Simulation summary

crystal  space group  case  functional  result
Ca2CdSeO6  R3  cell parameters taken from Ca2CdTeO6  r2SCAN  min. optical phonon freq. at Γ (imag. as negative) 103.3 cm⁻¹; relative permittivity εr (electronic contribution, averaged over directions) 4.220; static refractive index n(0) averaged over directions 2.054
ordered MoSn1.5Si0.5  Fmm2  -  HSE06  min. optical phonon freq. at Γ (imag. as negative) 114.8 cm⁻¹
La2PdCuGe2  P-6m2  uniaxial [1-100] strain of +2.4%  SevenNet-0 (machine-learned potential)  min. optical phonon freq. at Γ (imag. as negative) 38.36 cm⁻¹
Zn2Hg4Se3S3  P1  -  PBEsol  min. optical phonon freq. at Γ (imag. as negative) 25.59 cm⁻¹